First-principles data

According to DFT-r2SCAN, the (110) monoclinic CsBeCl₃ surface in C2/m (thickness t = 14.0 Å) has a γ_surf of 0.13 J/m^2. At the DFT (LDA) level, the (0001) trigonal Na₃InCl₆ surface (thickness t = 18.5 Å) (remark: doubtful: it includes the strain energy of another functional's geometry) shows a γ_surf of 0.14 J/m^2. At the DFT-PBEsol level, the (100) tetragonal BaAu₂SnSb surface in I-4m2 (thickness t = 9.4 Å) shows a γ_surf of 0.68 J/m^2. According to DFT-PBEsol, the (001) surface of FePt2 in I41/amd (23.0 Å film) has a γ_surf of 2.61 J/m^2. According to DFT-r2SCAN, the (110) cubic TaRuFeAl surface in F-43m (thickness t = 17.0 Å) (remark: doubtful: the cells may be in different spin or electronic states, so their differences needn't come from the stated change) has a γ_surf of 3.04 J/m^2. According to WC, the (100) tetragonal SrScSb surface in P4/nmm (thickness t = 11.3 Å) (remark: doubtful: it includes the strain energy of another functional's geometry) has a γ_surf of 0.97 J/m^2. At the r2SCAN+D3(BJ) level, the (11-20) surface of K2CuIrH6 in P-3m1 (8.4 Å film) shows a γ_surf of 0.51 J/m^2. According to DFT-HSE06, the (11-20) hexagonal ScPdGa surface in P-6m2 (thickness t = 8.7 Å) (remark: doubtful: it includes the strain energy of another functional's geometry) has a γ_surf of 1.60 J/m^2. According to r2SCAN+rVV10, the (11-20) trigonal Ti₂CoNi₂Si₄ surface in P3m1 (thickness t = 3.8 Å) has a γ_surf of 2.29 J/m^2. According to DFT-r2SCAN, the (10-10) trigonal Pd₂AgSn₂ surface in P-3m1 (thickness t = 3.9 Å) has a γ_surf of 1.20 J/m^2. According to DFT-HSE06, the (100) tetragonal GaAl₂P₂Sb surface in I-4m2 (thickness t = 4.0 Å) (remark: doubtful: it includes the strain energy of another functional's geometry) has a γ_surf of 0.58 J/m^2. At the EAM (force field) level, the (11-20) rhombohedral CuAl₃ surface in R-3m (thickness t = 7.0 Å) shows a γ_surf of 1.17 J/m^2. At the DFT-PBEsol level, the (10-10) hexagonal BaCu₂In surface in P6₃/mmc (thickness t = 3.9 Å) shows a γ_surf of 1.00 J/m^2. At the PET-OMat-S (machine-learned potential) level, the (010) monoclinic La₂NiAgZn surface in P2₁/m (thickness t = 9.0 Å) shows a γ_surf of 0.85 J/m^2. According to r2SCAN+rVV10, the (11-20) hexagonal Mg₂Ni₃In surface in P6₃/mmc (thickness t = 7.6 Å) (remark: doubtful: it includes the strain energy of another functional's geometry) has a γ_surf of 1.62 J/m^2. At the SevenNet-0 (machine-learned potential) level, the (100) tetragonal CaCu₂As₂ surface in P4/nmm (thickness t = 8.2 Å) shows a γ_surf of 0.55 J/m^2. According to DFT-r2SCAN, the (110) cubic Co₃Al surface in Fm-3m (thickness t = 7.9 Å) has a γ_surf of 2.18 J/m^2. At the DFT-PBEsol level, the (101) tetragonal La₃Ag₂Zn surface in P4/mmm (thickness t = 10.6 Å) shows a γ_surf of 1.12 J/m^2. At the DFT-r2SCAN level, the (10-10) trigonal La₂Pd₆Al surface in P-3m1 (thickness t = 14.9 Å) shows a γ_surf of 1.34 J/m^2. At the DFT-r2SCAN level, the (10-11) rhombohedral Rh₂Co₃ surface in R-3m (thickness t = 6.7 Å) shows a γ_surf of 2.37 J/m^2. At the DFT-r2SCAN level, the (101) surface of Sc3GeN in P4/mbm (3.5 Å film) shows a γ_surf of 1.53 J/m^2. According to DFT (LDA), the (10-10) trigonal Ti₃MoAl₂ surface in P-3m1 (thickness t = 11.6 Å) (remark: doubtful: it includes the strain energy of another functional's geometry) has a γ_surf of 2.57 J/m^2. At the DFT (LDA) level, the (11-20) trigonal CsRbPtC₂ surface in P3m1 (thickness t = 5.5 Å) (remark: doubtful: it includes the strain energy of another functional's geometry) shows a γ_surf of 0.24 J/m^2. At the TM level, the (100) tetragonal BaAgCuSb₂ surface in P4/nmm (thickness t = 4.7 Å) (remark: doubtful: it includes the strain energy of another functional's geometry) shows a γ_surf of 0.75 J/m^2.